Simulation summary

(2×1)-reconstructed Si(100) carrying one F on every dimer atom, etch step F2(g) → F (on a further Si and a further Si) + F (on a further Si), with the surface's Si-Si parted (the first reaction of F2 near the Si-Si back bond of (*Si)SiF3; once the site has reacted with 2 F2; Ge in place of one of the site's Si neighbours), periodic surface cell, 1.18 nm² in area | r2SCAN+rVV10 (remark: the saddle may be that of another motion) | zero-point correction to the activation barrier from the adsorbed state: 0.00 eV | ZPE(TS) − ZPE(separated reactants): 0.02 eV